Relaxed structures from a DFT study of these cases:
- the reaction Hf(CF3COO)3* + F* + CF3COOH(g) → Hf(CF3COO)4* + HF(g) at a top Hf atom (originally bonded to 6 F; already out on the surface, 6.3 Å from its lattice site) on fluorinated monoclinic HfO2(-111), with 18.3 F per nm²
- the reaction Hf(CF3COO)4* → Hf vacancy + Hf(CF3COO)4(g) at a top Hf atom (originally bonded to 6 F; already out on the surface, 6.3 Å from its lattice site) on fluorinated monoclinic HfO2(-111), with 18.3 F per nm²
- the reaction Hf* + 4 F* → Hf vacancy + HfF4(g) at a top Hf atom (originally bonded to 6 F; already out on the surface, 6.3 Å from its lattice site) on fluorinated monoclinic HfO2(-111), with 18.3 F per nm²
- the reaction Hf* + 4 F* + 4 CF3COOH(g) → Hf vacancy + Hf(CF3COO)4(g) + 4 HF(g) at a top Hf atom (originally bonded to 6 F; already out on the surface, 6.3 Å from its lattice site) on fluorinated monoclinic HfO2(-111), with 18.3 F per nm²
- a top Hf atom (originally bonded to 6 F; already out on the surface, 6.3 Å from its lattice site) carrying 3 CF3COO (the surface has 3 F fewer) on fluorinated monoclinic HfO2(-111), with 18.3 F per nm²
- a top Hf atom (originally bonded to 6 F; already out on the surface, 6.3 Å from its lattice site) carrying 4 CF3COO (the surface has 4 F fewer) on fluorinated monoclinic HfO2(-111), with 18.3 F per nm²

They can include metastable forms and reference structures, such as a clean host or a free molecule. Learned potentials proposed many of the starting structures, and made any amorphous part.

A slab (C8F56Hf36O56), relaxed in r2SCAN+rVV10 with the first 48 atoms held:
156
Lattice="11.8704 0 0 -4.9449 11.0328 0 0 0 30" pbc="T T F"
F 9.338 1.95 6.002
F 3.736 5.632 6
F -1.868 9.308 6
F 6.496 1.331 6.55
F 0.893 5.012 6.549
F 7.156 8.689 6.55
F 2.478 2.904 6.79
F 8.741 6.584 6.793
F 3.136 10.257 6.793
F -0.059 2.375 6.91
F 6.208 6.051 6.912
F 0.603 9.726 6.913
F 7.902 3.656 7.112
F 2.297 7.333 7.113
F -3.308 11.009 7.113
F 10.588 0.273 7.436
F 4.982 3.952 7.436
F -0.624 7.63 7.437
O 4.238 0.622 7.831
Hf 9.644 2.478 7.787
O -1.368 4.301 7.831
Hf 4.039 6.155 7.787
O 4.898 7.978 7.832
Hf -1.566 9.832 7.787
Hf 6.326 0.195 8.047
Hf 0.721 3.875 8.045
Hf 6.986 7.552 8.046
Hf 3.796 2.488 8.232
Hf -1.809 6.166 8.234
Hf 4.457 9.844 8.233
F 8.348 0.873 8.5
F 2.743 4.551 8.499
F -2.862 8.229 8.502
Hf 0.484 0.349 8.714
Hf 6.749 4.027 8.713
Hf 1.143 7.705 8.713
F 1.806 2.053 8.871
O 5.873 2.157 8.941
F 8.072 5.729 8.873
O 0.267 5.835 8.941
F 2.467 9.407 8.875
O 6.533 9.512 8.942
O -0.677 2.062 9.205
O 5.588 5.74 9.205
O -0.017 9.419 9.206
O 8.494 3.226 9.455
O 2.889 6.904 9.455
O -2.716 10.583 9.456
O 3.807 2.907 10.18
O -1.796 6.581 10.181
O 4.478 10.279 10.174
O 6.607 0.192 10.485
O 1.015 3.879 10.514
O 7.251 7.568 10.498
O 0.211 0.26 10.804
O 6.468 3.944 10.82
O 0.871 7.607 10.817
Hf 5.514 1.971 11.098
Hf -0.119 5.656 11.111
Hf 6.136 9.346 11.129
O 4.208 0.41 11.235
Hf -0.293 2.309 11.236
O 4.844 7.783 11.247
O -1.386 4.089 11.275
Hf 5.972 6.005 11.315
Hf 0.372 9.677 11.303
O 9.665 1.703 11.55
Hf 8.521 3.503 11.534
Hf 2.925 7.161 11.491
Hf -2.667 10.81 11.484
O 4.014 5.356 11.577
O -1.565 9.023 11.55
Hf 8.375 0.138 11.73
Hf -2.872 7.467 11.736
Hf 2.772 3.766 11.755
O 1.77 1.805 12.022
O 8.009 5.558 11.997
O 2.417 9.199 11.997
O 7.247 1.914 12.298
O -3.974 9.273 12.326
O 1.622 5.606 12.37
O 4.459 2.79 12.673
O -1.162 6.506 12.674
O 5.105 10.208 12.693
F -0.071 2.739 13.283
O 5.99 6.377 13.35
O 0.445 10.054 13.37
O 8.706 3.704 13.579
O 3.218 7.352 13.619
O -2.272 10.952 13.578
O 3.063 11.018 13.809
O 2.418 3.655 13.881
O -3.217 7.35 13.86
Hf 1.504 1.609 14.096
Hf 7.65 5.382 14.121
Hf 2.165 9.178 14.084
F 0.741 7.502 14.222
O 0.17 0.122 14.271
F 9.885 1.706 14.311
O 6.401 3.773 14.392
Hf 2.05 5.657 14.507
Hf 7.806 2.134 14.595
Hf 4.52 3.352 14.629
Hf -1.289 6.887 14.643
F 6.172 8.786 14.608
Hf -3.563 9.373 14.57
F 0.04 5.21 14.687
Hf 5.108 10.793 14.706
F 5.767 1.365 14.826
O 4.052 5.251 14.963
O -1.499 8.847 14.979
F 3.357 1.685 15.139
Hf 4.87 7.087 15.1
Hf -0.681 10.672 15.09
F 3.921 9.14 15.326
F 9.294 5.524 15.44
F 6.643 6.139 15.742
F 1.122 9.695 15.741
F 0.78 2.455 15.811
F 2.529 7.08 15.9
F -2.804 10.838 15.908
F 8.58 0.653 15.992
F 8.083 3.125 16.21
F 7.999 8.53 16.264
F 1.845 4.631 16.38
O 6.009 10.9 16.674
O 4.656 3.119 16.78
O -0.707 6.761 16.758
F 4.49 0.186 16.925
F 4.932 7.428 16.959
O -0.593 4.692 17.615
C 11.49 0.336 17.687
C 4.058 2.608 17.737
Hf 0.94 3.318 17.702
C -0.845 5.933 17.667
O 2.803 2.473 17.847
O -0.157 1.554 17.935
F 6.138 1.902 18.637
F 6.507 9.179 18.621
F -3.52 10.322 18.76
C 7.013 10.385 18.793
F -2.777 6.206 18.948
C 4.892 2.191 18.97
O 1.851 4.858 19.015
C -1.465 6.444 18.994
F -1.256 7.739 19.154
F 4.342 1.168 19.607
F 4.899 3.254 19.801
O 0.747 3.186 19.875
C 1.405 4.252 20.025
F -0.949 5.785 20.042
F 6.644 10.852 19.99
C 1.692 4.786 21.439
F 1.877 6.101 21.417
F 2.807 4.199 21.893
F 0.689 4.496 22.262

A slab (C8F56Hf36O56), relaxed in r2SCAN+rVV10 with the first 48 atoms held:
156
Lattice="11.8704 0 0 -4.9449 11.0328 0 0 0 30" pbc="T T F"
F 9.338 1.95 6.002
F 3.736 5.632 6
F -1.868 9.308 6
F 6.496 1.331 6.55
F 0.893 5.012 6.549
F 7.156 8.689 6.55
F 2.478 2.904 6.79
F 8.741 6.584 6.793
F 3.136 10.257 6.793
F -0.059 2.375 6.91
F 6.208 6.051 6.912
F 0.603 9.726 6.913
F 7.902 3.656 7.112
F 2.297 7.333 7.113
F -3.308 11.009 7.113
F 10.588 0.273 7.436
F 4.982 3.952 7.436
F -0.624 7.63 7.437
O 4.238 0.622 7.831
Hf 9.644 2.478 7.787
O -1.368 4.301 7.831
Hf 4.039 6.155 7.787
O 4.898 7.978 7.832
Hf -1.566 9.832 7.787
Hf 6.326 0.195 8.047
Hf 0.721 3.875 8.045
Hf 6.986 7.552 8.046
Hf 3.796 2.488 8.232
Hf -1.809 6.166 8.234
Hf 4.457 9.844 8.233
F 8.348 0.873 8.5
F 2.743 4.551 8.499
F -2.862 8.229 8.502
Hf 0.484 0.349 8.714
Hf 6.749 4.027 8.713
Hf 1.143 7.705 8.713
F 1.806 2.053 8.871
O 5.873 2.157 8.941
F 8.072 5.729 8.873
O 0.267 5.835 8.941
F 2.467 9.407 8.875
O 6.533 9.512 8.942
O -0.677 2.062 9.205
O 5.588 5.74 9.205
O -0.017 9.419 9.206
O 8.494 3.226 9.455
O 2.889 6.904 9.455
O -2.716 10.583 9.456
O 3.81 2.901 10.189
O -1.795 6.582 10.172
O 4.471 10.273 10.175
O 6.615 0.204 10.506
O 1.012 3.879 10.516
O 7.243 7.562 10.485
O 0.207 0.263 10.803
O 6.475 3.934 10.82
O 0.871 7.607 10.818
Hf 5.507 1.977 11.114
Hf -0.12 5.657 11.111
Hf 6.133 9.343 11.123
O 4.209 0.417 11.238
Hf -0.288 2.308 11.238
O -1.39 4.087 11.273
Hf 5.967 5.998 11.298
O 4.847 7.778 11.263
Hf 0.374 9.679 11.313
O 9.655 1.702 11.545
Hf 8.529 3.502 11.528
Hf 2.921 7.157 11.495
Hf -2.67 10.819 11.482
O 4.009 5.356 11.556
O -1.562 9.027 11.551
Hf 8.377 0.123 11.741
Hf -2.871 7.47 11.722
Hf 2.773 3.764 11.773
O 1.773 1.813 12.015
O 8.004 5.557 11.988
O 2.416 9.191 12.013
O -3.977 9.269 12.304
O 7.249 1.917 12.358
O 1.624 5.6 12.366
O 4.5 2.833 12.702
O -1.193 6.497 12.652
O 5.094 10.198 12.688
F -0.078 2.736 13.278
O 5.962 6.302 13.348
O 0.458 10.081 13.37
O 8.684 3.708 13.59
O 3.229 7.345 13.628
O -2.282 10.955 13.557
O -3.241 7.349 13.842
O 3.061 11.013 13.827
O 2.412 3.652 13.89
Hf 1.496 1.604 14.108
Hf 7.65 5.401 14.107
F 0.711 7.518 14.067
Hf 2.15 9.151 14.112
O 0.149 0.114 14.212
F 9.867 1.704 14.293
Hf 2.007 5.653 14.514
Hf -3.577 9.384 14.54
Hf 7.79 2.108 14.55
O 6.446 3.759 14.582
F -0.004 5.205 14.618
Hf -1.293 6.912 14.628
F 6.159 8.767 14.569
Hf 4.519 3.377 14.686
Hf 5.112 10.794 14.707
F 5.787 1.358 14.855
O -1.532 8.874 14.922
O 4.01 5.271 14.99
F 3.381 1.678 15.093
Hf 4.873 7.086 15.071
Hf -0.694 10.682 15.074
F 3.922 9.137 15.344
F 9.288 5.564 15.445
F 6.668 6.207 15.73
F 1.088 9.679 15.747
F 0.772 2.38 15.801
F 2.332 7.154 15.856
F -2.848 10.876 15.864
F 8.527 0.722 15.997
F 7.976 8.562 16.241
O 8.306 3.208 16.349
F 1.713 4.653 16.364
O -0.508 6.927 16.582
O 5.986 10.895 16.623
O 4.501 3.152 16.796
F 4.43 0.161 16.913
F 4.771 7.266 16.946
O -1.422 3.348 16.959
C 9.222 3.523 17.136
C 11.52 0.191 17.684
Hf 0.599 3.381 17.669
C -0.17 6.566 17.731
C 3.838 2.679 17.75
O 2.596 2.649 17.854
O 0.042 1.323 18.014
O 0.05 5.408 18.125
F 8.959 5.583 18.245
C 8.789 4.261 18.431
F 6.238 8.984 18.431
F -0.854 8.688 18.53
F 5.867 1.778 18.621
F 1.261 8.2 18.603
F 7.521 4.037 18.728
C 6.849 10.117 18.737
C 0.023 7.712 18.756
F -3.705 9.909 18.82
C 4.645 2.167 18.969
F 9.559 3.878 19.45
F 0.633 3.366 19.546
F 4.019 1.175 19.581
F 4.758 3.199 19.825
F 6.409 10.536 19.928
F -0.118 7.275 20.001

A slab (C8F56Hf36O56), relaxed in r2SCAN+rVV10 with the first 48 atoms held:
156
Lattice="11.8704 0 0 -4.9449 11.0328 0 0 0 30" pbc="T T F"
F 9.338 1.95 6.002
F 3.736 5.632 6
F -1.868 9.308 6
F 6.496 1.331 6.55
F 0.893 5.012 6.549
F 7.156 8.689 6.55
F 2.478 2.904 6.79
F 8.741 6.584 6.793
F 3.136 10.257 6.793
F -0.059 2.375 6.91
F 6.208 6.051 6.912
F 0.603 9.726 6.913
F 7.902 3.656 7.112
F 2.297 7.333 7.113
F -3.308 11.009 7.113
F 10.588 0.273 7.436
F 4.982 3.952 7.436
F -0.624 7.63 7.437
O 4.238 0.622 7.831
Hf 9.644 2.478 7.787
O -1.368 4.301 7.831
Hf 4.039 6.155 7.787
O 4.898 7.978 7.832
Hf -1.566 9.832 7.787
Hf 6.326 0.195 8.047
Hf 0.721 3.875 8.045
Hf 6.986 7.552 8.046
Hf 3.796 2.488 8.232
Hf -1.809 6.166 8.234
Hf 4.457 9.844 8.233
F 8.348 0.873 8.5
F 2.743 4.551 8.499
F -2.862 8.229 8.502
Hf 0.484 0.349 8.714
Hf 6.749 4.027 8.713
Hf 1.143 7.705 8.713
F 1.806 2.053 8.871
O 5.873 2.157 8.941
F 8.072 5.729 8.873
O 0.267 5.835 8.941
F 2.467 9.407 8.875
O 6.533 9.512 8.942
O -0.677 2.062 9.205
O 5.588 5.74 9.205
O -0.017 9.419 9.206
O 8.494 3.226 9.455
O 2.889 6.904 9.455
O -2.716 10.583 9.456
O 3.808 2.904 10.19
O -1.796 6.577 10.177
O 4.475 10.274 10.171
O 6.612 0.207 10.5
O 1.014 3.88 10.52
O 7.244 7.56 10.486
O 0.207 0.261 10.804
O 6.474 3.938 10.819
O 0.87 7.604 10.818
Hf 5.504 1.979 11.112
Hf -0.118 5.657 11.115
Hf 6.136 9.339 11.12
O 4.208 0.417 11.236
Hf -0.287 2.309 11.24
O -1.388 4.089 11.278
Hf 5.967 5.998 11.306
O 4.845 7.777 11.262
Hf 0.37 9.678 11.304
O 9.656 1.705 11.546
Hf 8.527 3.509 11.528
Hf 2.921 7.153 11.496
O -1.564 9.024 11.544
Hf -2.672 10.816 11.483
O 4.007 5.354 11.561
Hf 8.377 0.13 11.726
Hf -2.87 7.466 11.726
Hf 2.772 3.762 11.779
O 1.775 1.812 12.017
O 8.003 5.559 11.994
O 2.417 9.192 11.998
O 7.247 1.925 12.347
O -3.977 9.261 12.304
O 1.621 5.597 12.38
O 4.498 2.833 12.702
O -1.178 6.502 12.666
O 5.087 10.192 12.679
F -0.071 2.74 13.281
O 5.962 6.311 13.357
O 0.453 10.068 13.359
O 8.681 3.715 13.589
O 3.219 7.345 13.63
O -2.279 10.945 13.55
O -3.241 7.343 13.847
O 3.058 11.022 13.806
O 2.412 3.652 13.903
Hf 1.495 1.589 14.112
Hf 7.646 5.403 14.122
F 0.732 7.508 14.14
Hf 2.156 9.164 14.087
O 0.15 0.104 14.178
F 9.865 1.708 14.287
Hf 7.785 2.11 14.538
Hf 2.017 5.644 14.529
Hf -3.583 9.378 14.542
O 6.447 3.754 14.585
Hf -1.297 6.906 14.642
F 6.151 8.77 14.577
Hf 4.521 3.368 14.692
F 0.002 5.212 14.675
Hf 5.111 10.794 14.687
F 5.786 1.35 14.845
O -1.535 8.868 14.919
O 4.022 5.262 15.004
F 3.387 1.665 15.077
Hf 4.857 7.089 15.098
Hf -0.692 10.673 15.063
F 3.911 9.15 15.328
F 9.279 5.576 15.482
F 6.647 6.185 15.742
F 1.106 9.689 15.729
F 0.751 2.334 15.811
F -2.853 10.877 15.85
F 2.443 7.098 15.902
F 8.534 0.7 15.979
F 7.976 8.556 16.243
O 8.279 3.147 16.361
F 1.723 4.626 16.395
O -0.501 7.026 16.614
O 6.006 10.985 16.588
O 4.491 3.131 16.794
O -1.42 3.3 16.833
F 4.427 0.139 16.906
F 4.877 7.414 16.96
C 9.25 3.2 17.151
O 2.569 2.506 17.749
C 3.808 2.604 17.711
Hf 0.596 3.359 17.659
C -0.218 6.532 17.725
C 11.232 0.297 17.762
O -0.132 5.325 18.014
O -0.102 1.358 18.131
F 0.224 8.756 18.445
F 5.835 1.76 18.638
C 8.901 3.087 18.654
F 4.655 9.894 18.666
F 6.726 9.251 18.782
F 8.658 1.8 18.93
C -0.002 7.528 18.893
C 5.911 10.302 18.862
C 4.594 2.12 18.953
F 7.841 3.815 18.968
F 9.94 3.484 19.4
F 0.905 3.465 19.51
F 3.982 1.118 19.561
F 1.021 7.14 19.648
F -1.114 7.537 19.642
F 4.661 3.163 19.801
F 6.007 10.838 20.073
